Calculated properties

formula	space group	case	theory	total energy with respect to the R3m structure (form 1) [meV/atom]
15R-ZnS	R3m	input structure: variant 2 in space group R3m	GGA-PBEsol	0.30